Computed values

formula  symmetry  method  result
C10H8ClN3O2  P-1, #2  r2SCAN+rVV10  G 4.9 GPa; elastic modulus 12.8 GPa; Poisson coefficient 0.31; ρ_calc 1.55 g/cm^3; hydrostatic bulk modulus 10.5 GPa; Ranganathan–Ostoja-Starzewski anisotropy index 5.4
C12H17N4O6P  Pmn2_1, #31  r2SCAN+rVV10  average net Bader charge per C atom 0.44 e; average net Bader charge per H atom 0.29 e; average net Bader charge per P atom 3.66 e; average net Bader charge per O atom -1.40 e; average net Bader charge per N atom -1.37 e